Calculated properties

## diffusion of the pair of substitutional Mg and a vacancy on Ru sites along the Σ3 (111)[1-10] symmetric tilt grain boundary in CsCl-type RuAl
GGA-PBEsol results
remark: not checked against measurements
defect segregation energy, E_seg, from the RuAl bulk to the boundary (negative for attraction): -1.35 eV

## InP (F-43m), Cu on In's site at the perfect screw dislocation, Burgers vector 1/2⟨110⟩, line along ⟨110⟩, core structure: glide set, reconstructed with a double period, one defect per 16.7 Å of line
HSE06 on r²SCAN geometries results
remark: the same calculation in r2SCAN missed its lab check in Si
segregation energy from the bulk (charge state -2) to the dislocation core (charge state 0), Fermi level at mid-gap, sign chosen so that positive means attraction: 1.71 eV
segregation energy to the dislocation for charge state 0, sign chosen so that positive means attraction: 2.20 eV
segregation energy to the dislocation for charge state -2, sign chosen so that positive means attraction: 0.27 eV

## diamond cubic Si, S_Si–Se_Si, charge 0, C3v symmetry
PBEsol at r²SCAN's lattice results
mean S–Si distance over 3 neighbors of the defect S atom in a 64-site cell with one k-point: 2.297 angstrom

## amorphous In-Ga-Zn oxide (In:Ga:Zn = 2:1:3), In atom (bonded to 5 O and 1 H; to 6 O without the defect; 1.96 Å from the defect) at an O vacancy holding one H (charge +1; as H on metal; the missing O was bonded to 1 In, 1 Ga and 1 Zn; nearest metals Zn at 1.9 Å, In at 2.2 Å, In at 3.0 Å, Zn at 3.1 Å and Zn at 3.1 Å)
HSE06 on r²SCAN geometries results
remark: such values missed their lab check, which had only other elements; a learned potential made the glass; includes a lasting rearrangement of the glass
QCC C_Q for In-115: -278 MHz

## gaseous TiCl3(OCH2CF3), name: trichloro(2,2,2-trifluoroethoxo)titanium
G0W0@ωB97X-D3(BJ)//ωB97X-D3(BJ) results
remark: not checked against measurements
binding energy of the occupied level numbered 19 from the HOMO, degenerate sets counted once: 25.5 eV
binding energy of the occupied level numbered 20 from the HOMO, degenerate sets counted once: 32.2 eV
binding energy of the occupied level numbered 21 from the HOMO, degenerate sets counted once: 38.7 eV

## intact Si–O bond near the interface between Si₄O₅N₂ and Si(001), 1.3 Å into the Si from interface 2, total charge 0, reaction: Si-O + H2 → Si-H + H-O
RPBE + transition-state theory with a kT/h prefactor results
remark: one path at one site in one model; not checked against measurements
log10 of the ZPE-corrected forward rate constant in s⁻¹ at 125 °C: -0.2
log10 of the ZPE-corrected forward rate constant in s⁻¹ at 400 °C: 5.4
base-10 logarithm of the reverse rate constant (s⁻¹) including zero-point energy at 125 °C: 2.3
base-10 logarithm of the reverse rate constant (s⁻¹) including zero-point energy at 400 °C: 6.9

## surface reaction Ir(CH₂CHCH₂)₃_ads → Ir(CH₂CHCH₂)₂(CH₂CHCH)_ads + H_ads on single-crystal Ir(100)
harmonic transition-state theory on RPBE//rev-vdW-DF2 results
log10 of the forward rate constant in s⁻¹ at 200 °C: 9.0
log10 of the forward rate constant in s⁻¹ at 300 °C: 9.8
log10 of the forward rate constant in s⁻¹ at 400 °C: 10.4
log10 of the reverse rate constant in s⁻¹ at 300 °C, per site at unit coverages: -14.0
log10 of the probability of reaction per surface impingement from the gas at 300 °C: -6.3

## wz-ZnO(101̄0) surface, modified from bare by replacing O with 2 Cl (4.5 nm⁻²), recoil ejection of ZnCl from the surface, kick along the outward normal to the group ZnCl as a whole with ligands that it shared with its neighbours, which has 1 Zn-O, 2 Zn-Cl and 1 Cl-Zn bonds to the surface and whose Zn lies 1.23 Å below the highest atom, 1.34 nm² cell at 0 K
r²SCAN results
avg. Bader charge (bonded Cl neighbors, pre-kick): -0.59 e
avg. Bader charge (bonded O neighbors, pre-kick): -1.26 e
avg. Bader charge (bonded Zn neighbors, pre-kick): 1.20 e

## dissociation of SiH₃Br* into SiH₃* and Br* on the Si-terminated HfSi(210) surface (lattice parameters b < c < a)
r²SCAN+rVV10//rev-vdW-DF2 results
remark: the same calculation in rev-vdW-DF2 missed its lab check; it probably has a faster way to split
E_TS − E_IS, with the adsorbed reactant as initial state: 0.54 eV
TS energy vs. gas-phase reactant: -1.31 eV

## SrTiO₃ (amorphous), reaction Ti-O + H2 → Ti-H + H-O of one molecule with one Ti-O bond, at one 1.98 Å bond picked for a low transition state, with the attacked Ti bonded to 5 O, and the leaving O to 3 Ti and 1 Sr at angles of 96°, 107° and 156° to the bond
rev-vdW-DF2 on r²SCAN+rVV10 geometries results
remark: the same calculation in r2SCAN+rVV10 missed its lab check on reaction energies; a learned potential made the glass; other bonds change too; the search is unsure in glasses with a metal; reducing the cations instead may be far more favourable; the attacked bond doesn't fully break
Δ_rE relative to the infinitely separated molecule and glass, negative if exoergic: 0.36 eV

## B/β-Mo₂N(001) (single adatom, clean surface)
transition-state theory on r²SCAN+rVV10 with rev-vdW-DF2's prefactor results
remark: this method missed its lab check on barriers; the slab's magnetism may be an artefact
hop frequency per pathway in the easiest direction at 25 °C: 9.2e-31 s⁻¹
hop frequency per pathway in the easiest direction at 100 °C: 4.3e-22 s⁻¹
hop frequency per pathway in the easiest direction at 250 °C: 3.4e-12 s⁻¹
hop frequency per pathway in the easiest direction at 400 °C: 1e-06 s⁻¹

## the gas-phase ligand exchange AlH(CH3)2 + TiCl4 → AlH(CH3)Cl + Ti(CH3)Cl3
r²SCAN-D4//ωB97X-D3(BJ) results
remark: not checked against measurements; DFT didn't confirm the whole path; the saddle lies below the separated products; a lower saddle may exist; part of the path wasn't followed, so the barrier may be higher
ΔH‡(298 K) from separated reactants on the singlet surface: -8.0 kJ/mol

## a 6-atom Fe cluster on Rh(111), unreacted with the surface
RPBE results
remark: the same calculation in r2SCAN+rVV10 missed its lab check
energy difference between heaped or upright and flat-lying structures (former minus latter): 0.51 eV

## polar orthorhombic HfO₂ (Pca2₁), Ta_Hf–Y_Hf, charge -1, spin 1/2, about C1 symmetry, nucleus: Ta with 7 O at 1.95 to 2.29 Å, part of the defect and with the most spin
DD-PBE0 on HSE06 geometries results
remark: transition-metal guests' couplings missed their lab check; much of the isotropic part may be the PAW potential's error; the PAW potential made test molecules' isotropic parts too large; the electron may be partly the host's own; the orbital term is left out, and may be large; the isotropic part lacks core polarization
isotropic hyperfine interaction parameter for tantalum-181: -551 MHz

## reaction Ni(dmap)2* → Ni(CH3N(CH3)CHCH(CH3)O)(dmap)* + H* on Ni/Si-terminated NiSi(111) precovered with 3.9 CH3 per nm², 1.54 nm² cell, dmap: 1-dimethylamino-2-propoxide
harmonic transition-state theory on optB88-vdW//rev-vdW-DF2 results
remark: the same calculation in rev-vdW-DF2 missed its lab check on clean surfaces' barriers; the layer rearranges into a higher form than its reference, and a lower one may exist; may be too fast, as any rise to the separated fragments isn't counted
common logarithm of the reaction probability per surface collision from the gas phase at 300 °C, layer blocking not included: 0.0

## rutile SnO₂ (P4₂/mnm), Cd_Sn, charge 0, spin 1, about D2h symmetry, nucleus: Sn with 6 O at 2.04 to 2.07 Å, 2.04 Å from the atom with the most spin, mean of 2 alike
DD-PBE0 on HSE06 geometries results
net spin within the atom's Voronoi cell: -0.005 electrons

## bare Ta(110) surface, Pt atom (in C8H13Pt; bonded to 3 C, and to 4 Ta of the surface) of reacted Pt(MeCp)Me3 (split into C8H13Pt (on Ta) and CH3 (on Ta)), coverage 0.81 per nm²
r²SCAN ΔSCF on r²SCAN+rVV10 geometries results
remark: not checked against measurements; other products may be lower; less sure for a transition metal in a compound
core-level Pt 4f7/2 binding-energy shift (relative to Pt bonded to 8 C in gaseous Pt(MeCp)Me3, after adding the adsorbate-free surface's work function): -1.64 eV
initial-state part of the Pt 4f7/2 shift (relative to Pt bonded to 8 C in gaseous Pt(MeCp)Me3, after adding the adsorbate-free surface's work function): 1.13 eV
final-state (screening) part of the Pt 4f7/2 shift (relative to Pt bonded to 8 C in gaseous Pt(MeCp)Me3, after adding the adsorbate-free surface's work function): -2.77 eV

## isolated Ca atom dissolved interstitially in an amorphous Si-rich SiN:H dielectric (H atomic fraction 13%), charge +2, Fermi level at mid-gap, mean over cells' lowest sites
r²SCAN results
remark: not checked against measurements; the glass is a bond-switching model
incorporation energy with respect to bulk Ca: -0.74 eV
solution energy relative to a free Ca atom: -2.85 eV

## monoclinic ZrO₂, Cᵢ, net spin 1 μB at charge +3 and 0 μB at charge +2, in a metastable form at charge +2
r²SCAN + one-dimensional multiphonon theory with HSE06 coupling results
remark: one charge is never the lowest (negative U); the host also self-traps holes; from an extrapolated curve; the repulsion is overstated; such values missed their lab check badly, and real capture can be far faster
hole capture cross section by direct multiphonon emission at 300 K for the defect in charge state +2: 4.7e-19 cm²

## the aqueous conversion of [CrO3(C2H4O2)] (tetrahedral, singlet, ligand bound by 1 carboxyl O, protonated at carboxyl O) to [CrO2(C2H3O2)(OH)] (trigonal bipyramidal, singlet, ligand bound by 2 carboxyl O), balanced by liquid water; ligand, in any protonation state: acetate
ωB97M-V/SMD//B3LYP-D4 with no outer waters results
remark: not checked against measurements
Gibbs energy change under standard-state conditions at 25 °C: 11.1 kJ/mol

## uncovered, distorted (100) face of TaN in its cubic phase, Mg atom (bonded to 7 C, and to N of the surface) of intact adsorbed MgCp2, coverage 0.65 per nm²
r²SCAN on r²SCAN+rVV10 geometries results
remark: the thin slab distorts; the surface is metastable, as it has a lower form; partly dissociated, with a bond stretched by over 18%
Q_Bader of Mg (ground state): 1.65 e
Bader charge on core-ionised Mg, counting the hole's positive charge: 2.05 e
ΔN_Bader of the adsorbate (core-hole state minus ground state, overestimates charge transfer): 0.66

## gallium zinc oxide (amorphous, 1 Ga per 1 Zn), O atom (bonded to 1 Ga and 2 Zn; 3.98 Å from the defect) at an O vacancy (charge +2; the missing O was bonded to 2 Ga and 1 Zn; nearest metals Ga at 1.8 Å, Zn at 2.5 Å, Ga at 2.6 Å, Ga at 2.7 Å and Ga at 3.4 Å)
r²SCAN results
remark: not checked against measurements; a learned potential made the glass; includes a lasting rearrangement of the glass; without the cell's charged background, about 0.2 eV higher per unit of positive charge; with the core hole its sign may differ
O 1s binding energy shift in the initial-state approximation, relative to the O mean in the pristine film: -0.35 eV
initial-state contribution to the O 1s binding energy shift, referenced to the same atom with no defect present: 0.05 eV

## diamond (C), Bᵢ, net spin 0 μB at charge +1 and 1 μB at charge 0, in a metastable form at charge +1
r²SCAN + one-dimensional multiphonon theory with HSE06 coupling results
remark: other routes probably dominate; such values missed their lab check badly, and real capture can be far faster
hole capture cross section by direct multiphonon emission at 300 K for the defect in charge state 0: 7e-19 cm²

## zinc-blende GaP (F4̄3m), Cr_Ga, charge -1, 4 unpaired electrons, no free-carrier scattering, 1e20 defects/cm³
PBEsol (partly with r²SCAN force constants) + T-matrix and Boltzmann transport results
remark: the same calculation in r2SCAN missed its lab check on dopants that give free carriers; the defect's scattering is probably a little low; leaves out scattering by the defect's spin or reorientation; rough, as its electronic state depends on the k-points; sensitive to a small gap between the defect's levels
relative decrease in lattice thermal conductivity κ_L at 300 K: 78 %
increase in thermal resistivity at 300 K: 37 m K/kW